HSE06 ΔSCF on r2SCAN+rVV10 geometries run on OH-terminated 4H-SiC(0001) (one OH per surface Si atom), Si atom (in SiH3; bonded to 3 H, and to O of the surface) of the adsorbed product of the step O-H* + SiH3(NiPr2) → O-SiH3* + HNiPr2, surface coverage 1.02 nm⁻² (remark: not checked against measurements; an idealized termination; the product may have lower forms) finished: Si 2p3/2 binding energy shift relative to Si bonded to 3 H and N in gas-phase SiH3(NiPr2) = -0.11 eV
DFT-r2SCAN run on Ta4N5 (I4/m, no. 87), O trapped at a vacancy of Ta, O at Ta vacancy, 3 Ta and 1 N neighbours, host N displaced off lattice sites, vacancy formation included, O2 gas and elemental Ta references (remark: not checked against measurements) finished: solution energy without ZPE correction = 1.84 eV, zero-point-corrected energy of solution ΔE_sol = 1.87 eV
rev-vdW-DF2 run on clean (001) surface of monoclinic ZrO2, ordered monolayer of the thiol C6H6S (R-SH → RS* + H*, R = phenyl, H* on a surface anion), surface density 2.48 molecules per nm², 2 in each cell finished: mean number of adsorbate–substrate bonds = 2 per molecule, average length of the bonds between the molecule's sulfur and surface zirconium = 2.81 Å
DFT-PBEsol run on low-cristobalite SiO2(101) (single-silanol coverage: 4.9 nm⁻²), band of the O-H stretch of OH bonded to Hf (one mode per cell) at the reacting site after the step Hf-O-H* + AlMe3 → Hf-O-AlMe2* + CH4 (earlier: HfCl4 binds at O-H and loses Cl as HCl, then H2O replaces the grafted group's Cl with OH, releasing HCl (three times)), 1.6 nm² surface cell (remark: not checked against measurements; the product may have lower forms) finished: IR intensity per cell with the field normal to the surface = 37 km/mol
r2SCAN on r2SCAN+rVV10 geometries run on glassy Si2N2O, reaction Si-O + H2S → Si-SH + H-O of one molecule with one Si-O bond, one representative site, d(Si–O) = 1.61 Å, ∠Si–O–Si = 163°, attacked Si bound to 1 O + 3 N, leaving O to 2 Si (remark: the same calculation in r2SCAN+rVV10 missed its lab check on reaction energies; a learned potential made the glass; other bonds change too) finished: energy of the product minus that of the free molecule plus the empty glass = 3.24 eV
optB88-vdW on rev-vdW-DF2 geometries run on clean gold (111) surface, ordered monolayer of the alkyne C14H26 (R-C≡CH → RCC* + ½ H2, R = dodecyl), surface density 5.49 molecules per nm², 2 in each cell (remark: this kind of calculation missed its lab check; such changes were mostly too negative; noisy by about 0.05 eV; without the herringbone reconstruction) finished: change in work function after coating (Δφ) = -2.21 eV
LC-ωPBE + transition-state theory with a kT/h prefactor run on a Si dangling bond (backed by two Si and one O) near the interface of HfO2/SiO2 on Si(001) (model 2), 0.5 Å into the Si from interface 1, the upper (001) face of Si against SiO2, total charge 0, reaction: Si• + H2O → Si-OH + H (remark: one path at one site in one model; the released atom ends up bonded, not free; not checked against measurements) finished: log10 of the ZPE-corrected forward rate constant in s⁻¹ at 125 °C = 8.5, log10 of the ZPE-corrected forward rate constant in s⁻¹ at 400 °C = 10.5, log10 of the ZPE-corrected reverse rate constant in s⁻¹ at 125 °C = -15.4, log10 of the ZPE-corrected reverse rate constant in s⁻¹ at 400 °C = -3.6
DFT-r2SCAN run on GaAs, Te-Mg pair (TeAs–MgGa), charge 0, atom: As with 3 Ga at 2.42 to 2.43 Å and 1 Mg at 2.51 Å, 2.5 Å from the defect finished: QTAIM atomic charge of As in the ground state = -0.95 e, shift in the QTAIM atomic charge of As from its value in the defect-free crystal = -0.28 e
PBEsol on HSE06 geometries run on AlN, vacancy-Sc pair (VN–ScAl), charge 0, spin 1/2, about Cs symmetry, nucleus: Al with 3 N at 1.89 to 1.92 Å, 2.99 Å from the atom with the most spin, mean of 2 alike (remark: the sign means little, as η is near 1) finished: aluminum-27 nuclear quadrupole coupling eQV_zz/h = -5.07 MHz
r2SCAN+rVV10 run on In ad-cluster of 2 atoms on Ir(111), lowest-energy geometry found, no chemical reaction with the support (remark: this method missed its lab check) finished: energy released per atom when isolated adatoms aggregate into the cluster (positive if exothermic) = 0.03 eV, detachment energy of one atom to an isolated adatom = 0.05 eV, E_b = (E_slab + n E_atom − E_cluster/slab)/n = 3.69 eV
rev-vdW-DF2 run on β-Si3N4(0001) with 6.0 NH2 and 6.0 NH per nm², band of the symmetric N-C stretch of CH3 bonded to N (3 modes per cell) at the reacting site after the step N-H* + Hf(NMe2)4 → N-Hf(NMe2)3* + HNMe2, 1.5 nm² cell (remark: such values missed their lab check in r2SCAN+rVV10; the product may have lower forms) finished: intensity-weighted mean harmonic frequency = 947 cm⁻¹
G0W0@ωB97X-D3(BJ)//ωB97X-D3(BJ) run on gaseous TiCl3(OCH2CF3), name: trichloro(2,2,2-trifluoroethoxo)titanium (remark: not checked against measurements) finished: IE of occupied level 19, numbered from the top with degenerate levels merged = 25.5 eV, IE of occupied level 20, numbered from the top with degenerate levels merged = 32.2 eV, IE of occupied level 21, numbered from the top with degenerate levels merged = 38.7 eV